Calculated properties

When Si on C's site next to vanadium (V, which isn't a vacancy) on Si's site in 4H-SiC (P63mc) (4H polytype, charge +2, spin 1/2, on the hexagonal site of C and the hexagonal site of Si, about Cs symmetry, nucleus: V with 4 C at 2.14 to 2.39 Å and 6 Si at 2.17 to 2.64 Å, part of the defect and with the most spin) is calculated with PBEsol on HSE06 geometries (remark: not checked against measurements), the ⁵¹V quadrupolar coupling constant is -4.93 MHz.